According to PET-MAD-S 1.6 (machine-learned potential), RbInPo (Cmcm) (remark: without LO-TO splitting) has a top optical phonon of 160 cm⁻¹.
At the hybrid DFT (HSE06) level, a (001)-cut slab of iron monoarsenide (approximately 9 Å thick, with Sb on the outermost As sites) shows a calculated band gap of 0.0 eV.
At the hybrid DFT (HSE06) level, the (001) surface of K3WS4 (I-43m) (7.6 Å film) shows a work function of 3.1 eV.
At the DFT (LDA) level, antimony on the tin site (site 4 of 5) in trigonal S₄Se₆Sn₅ (P3m1, trigonal) (1 in every 15 substituted) (remark: doubtful) shows a net spin moment of the cell of 0.120 μB and a largest spin moment on one atom of 0.017 μB.
At the DFT (r2SCAN) level, tin on the gallium site (5-fold site) in monoclinic Ga₈Mg₃Sr₃ (C2/m, monoclinic) (1 in every 16 substituted) shows a lattice constant a of 14.62 Å, a lattice constant b of 10.09 Å, a lattice constant c of 4.494 Å, a mean distance from the doped site to its 5 nearest neighbours of 2.838 Å and a change in volume per atom of 1.839 %.
At the r²SCAN+D3(BJ)-ATM level, orthorhombic AgAl₂MgSr (Imm2, orthorhombic) shows an energy of formation of -0.2 eV per atom.
At the DFT (PBEsol) level, a (100)-cut slab of B₂CoMo₂ (approximately 11 Å thick, with Ni on the outermost Co sites) shows a density of states within about 0.2 eV of the Fermi level of 0.655 states/eV per atom.
At the DFT (LDA) level, the (010) alpha-plumbic oxide surface (Pbcn, orthorhombic) (5.9 Å thick film) (remark: doubtful: it includes the strain energy of another functional's geometry) shows a surface energy of 1.3 J/m².
At the DFT (PBEsol) level, the (010) surface of NbWPd2Si2 (P21/m) (7.4 Å film) shows a work function of 4.6 eV.
According to DFT (PBEsol), the (010) surface of Bi3AsS3 (P21/m) (10.3 Å film) has a surface energy of 0.5 J/m².
At the hybrid DFT (HSE06) level, tetragonal BaCo₂N₂ (I4/mcm, tetragonal) shows a calculated band gap of 0.0 eV.
At the hybrid DFT (HSE06) level, the (010) monoclinic AlBMn surface (C2/m, monoclinic) (4.4 Å thick film) shows a largest spin moment on one atom of 3.277 μB.
According to DFT (r2SCAN), silver on the palladium site (13-fold site) in hexagonal Pd₆Sn₂Te (P-62m, hexagonal) (1 in every 18 substituted) has a density of states within about 0.4 eV of the Fermi level of 0.367 states/eV per atom.
At the RS-DDH level, cubic CdF₆NiRb₂ (Fm-3m, cubic) (remark: not the ground state) shows a calculated widest gap near the Fermi level of 7.359 eV, a calculated gap between filled and empty levels of 7.359 eV and a largest spin moment on one atom of 1.814 μB.
At the hybrid DFT (HSE06) level, a neutral Cu interstitial in Ca6Au5Cu (Cmmm) (36-atom cell) shows a density of states within about 0.4 eV of the Fermi level of 0.546 states/eV per atom.
According to DFT (PBEsol), the (001) cubic Al₃Cr₂ surface (P4₁32, cubic) (9.7 Å thick film) (remark: doubtful) has a net moment of 0.0 μB per atom.